Calculated properties

| formula | system | functional | calculated band gap [eV] |
|---|---|---|---|
| L12 PtFe₃ | biaxially strained by +1.5% in the (111) plane | PBEsol+DMFT | 0.0 |